SiFI* on Si-terminated IrSi(011) (setting with b < a < c) / r²SCAN+rVV10//rev-vdW-DF2 (remark: the same calculation in rev-vdW-DF2 missed its lab check) / formation energy (gas-phase reference states: HF, SiH4, HI, H2) -3.99 eV
CHCC on Rh(211) / RPBE//rev-vdW-DF2 (remark: the same calculation in rev-vdW-DF2 missed its lab check) / reaction energy of formation from gaseous CH4 and gaseous H2 4.40 eV
CH2C(O)CHCHCH on Mo(110) / rev-vdW-DF2 (remark: this method missed its lab check) / formation energy w.r.t. CH4(g) + H2O(g) + H2(g) 2.62 eV
N on O's site in amorphous In-Ga-Zn oxide (In:Ga:Zn = 2:1:3), at an O site originally bonded to Ga at 1.86 Å, Zn at 1.95 Å, Ga at 1.95 Å, Fermi level at the conduction band minimum, against ½N2 and ½O2 / DD-PBE0 (remark: a learned potential made the glass; not checked against measurements, and a related check on crystals missed; a single hole may be bound too weakly; one site in one model) / E_f (q = 0) 4.62 eV